| crystal | space group | observed | theory | result |
|---|---|---|---|---|
| As4 Cu6 S12 Zn3 | R3 | - | r²SCAN shifted to the HSE06 gap | refractive index at 589 nm (across c) 3.55; refractive index at 589 nm (along c) 3.67 |
| C16H20Cu2MgN2O22 | P-1 | - | r²SCAN+rVV10 shifted to the HSE06 gap | refractive index at 589 nm (at 52° from b) 1.49; refractive index at 589 nm (at 22° from c) 1.90; refractive index at 589 nm (at 38° from b) 2.04 |
| As1 Cd1 Ce1 N1 | P4/nmm | - | r²SCAN shifted to the HSE06 gap | refractive index at 589 nm (across c) 4.30; refractive index at 589 nm (along c) 5.23 |
| H12 Ir2 Ra3 | P-3m1 | - | r²SCAN shifted to the HSE06 gap + SOC | refractive index at 589 nm (across c) 2.03; refractive index at 589 nm (along c) 2.02 |
| BiCrS3 | P21/m | - | r²SCAN+rVV10 shifted to the HSE06 gap | refractive index at 589 nm (along b) 3.55; refractive index at 589 nm (nearly perpendicular to the bc plane) 3.61; refractive index at 589 nm (at 5° from c) 3.70 |
| Ag1 Cl6 Cu2 | P-1 | - | r²SCAN+rVV10 shifted to the HSE06 gap | refractive index at 589 nm (at 62° from b) 3.02; refractive index at 589 nm (at 21° from a) 2.57; refractive index at 589 nm (at 43° from c) 2.70 |
| Ba20 Ir1 O48 Ru11 | Pm | - | r²SCAN shifted to the HSE06 gap | refractive index at 589 nm (along b) 2.30; refractive index at 589 nm (along a) 2.48; refractive index at 589 nm (along c) 2.81 |
| Bi2 Mg1 O6 Sn1 | P2_1/c | - | r²SCAN shifted to the HSE06 gap | refractive index at 589 nm (along b) 2.37; refractive index at 589 nm (nearly perpendicular to the ab plane) 2.41; refractive index at 589 nm (at 8° from a) 2.42 |
| sodium tricyanomelaminate trihydrate (C6H6N9Na3O3) | P-62c | - | r²SCAN+rVV10 shifted to the HSE06 gap | refractive index at 589 nm (across c) 1.91; refractive index at 589 nm (along c) 1.47 |
| C8H10O5 | P21 | - | r²SCAN+rVV10 shifted to the HSE06 gap | refractive index at 589 nm (along b) 1.60; refractive index at 589 nm (at 38° from a) 1.69; refractive index at 589 nm (at 15° from c) 1.76 |
| C16H24Br2N4O2S2 | P-1 | - | r²SCAN+rVV10 shifted to the HSE06 gap | refractive index at 589 nm (at 8° from a) 1.71; refractive index at 589 nm (at 20° from c) 1.82; refractive index at 589 nm (at 37° from b) 1.94 |
| F12 Ni3 Pd1 Rb2 | R-3m | - | r²SCAN+U shifted to the HSE06 gap | refractive index at 589 nm (across c) 1.84; refractive index at 589 nm (along c) 1.92 |
| Ca1 Mn1 S3 Sr1 | Pnma | - | r²SCAN shifted to the HSE06 gap | refractive index at 589 nm (along a) 2.34; refractive index at 589 nm (along b) 2.39; refractive index at 589 nm (along c) 2.35 |
| SnS | R3m | SnS (orthorhombic): refractive index = 3.6 (single crystal, infrared, extrapolated to zero wavelength, excluding lattice and free-carrier parts, infrared reflection) | r²SCAN+rVV10 shifted to the HSE06 gap | refractive index at 589 nm (across c) 4.80; refractive index at 589 nm (along c) 4.68 |
| Li2Sr6Cr2ON8 | P-1 | - | r²SCAN shifted to the HSE06 gap | refractive index at 589 nm (at 44° from c) 2.50; refractive index at 589 nm (at 38° from b) 2.51; refractive index at 589 nm (at 53° from b) 2.57 |
| Ac2 Fe1 Ir1 O8 | P-1 | - | r²SCAN+U shifted to the HSE06 gap | refractive index at 589 nm (at 17° from a) 1.93; refractive index at 589 nm (nearly perpendicular to the ac plane) 2.87; refractive index at 589 nm (at 16° from c) 4.09 |
| F6 K1 Mo1 Pb1 | P-31c | - | r²SCAN+U shifted to the HSE06 gap | refractive index at 589 nm (across c) 1.65; refractive index at 589 nm (along c) 1.59 |
| S6 Sc2 Tl3 V1 | C2/m | - | r²SCAN shifted to the HSE06 gap | refractive index at 589 nm (along b) 2.85; refractive index at 589 nm (at 27° from a) 2.87; refractive index at 589 nm (at 43° from c) 3.13 |
| Cl12 Mg7 S1 | R-3 | - | r²SCAN shifted to the HSE06 gap | refractive index at 589 nm (across c) 1.77; refractive index at 589 nm (along c) 1.78 |
| lead chlorobromide (PbBrCl) | Pnma | - | r²SCAN+rVV10 shifted to the HSE06 gap | refractive index at 589 nm (along a) 2.42; refractive index at 589 nm (along b) 2.44; refractive index at 589 nm (along c) 2.40 |
| zinc manganite (ZnMn2O4) | Cm | ZnMn2O4 (hetaerolite, I41/amd): refractive index = 2.34 (at 589 nm, in the basal plane) | r²SCAN+U shifted to the HSE06 gap | refractive index at 589 nm (at 20° from c) 2.35; refractive index at 589 nm (at 56° from a) 2.51; refractive index at 589 nm (along b) 2.54 |
| tin sesquiselenide (Sn2Se3) | Pnma | - | r²SCAN+rVV10 shifted to the HSE06 gap | refractive index at 589 nm (along a) 3.92; refractive index at 589 nm (along b) 3.77; refractive index at 589 nm (along c) 3.89 |
| Nb4 Se8 Si1 | R3m | - | r²SCAN shifted to the HSE06 gap | refractive index at 589 nm (across c) 3.33; refractive index at 589 nm (along c) 3.39 |
| Na1 Pa1 Rb2 Te4 | P2/m | - | r²SCAN+rVV10 shifted to the HSE06 gap | refractive index at 589 nm (along b) 2.71; refractive index at 589 nm (at 41° from c) 2.62; refractive index at 589 nm (at 24° from a) 3.05 |